LAK gives a neutral missing Mo atom (v(Mo)) in tetragonal WMoGe2Si2 (P4mm, No. 99) (24-site supercell) an electronic DOS in a window of about ±0.4 eV centered on the Fermi energy of 0.176 states/eV per atom.

RPBE predicts that monoclinic ordered PtGe0.5Si0.5(010) surface (P21/m, No. 11) (5.5 Å slab) has an electronic DOS in a window of about ±0.2 eV centered on the Fermi energy of 0.493 states/eV per atom.

DFT-PBEsol gives a neutral Nb vacancy in TiNbB4 (P6/mmm) (24-atom cell) an electronic DOS in a window of about ±0.4 eV centered on the Fermi energy of 0.175 states/eV per atom.

DFT-r2SCAN gives a nanosheet of Bi2In2As3Br3 (remark: doubtful) an E_vac − E_VBM of 5.65 eV.